First-principles data

Formula, Space group, Theory, Formation energy referenced to the F-43m phases of CaTiIrGa and CaHfIrGa [meV/atom]
Ca3HfTi2Ir3Ga3, Imm2, r²SCAN+SOC, -0.659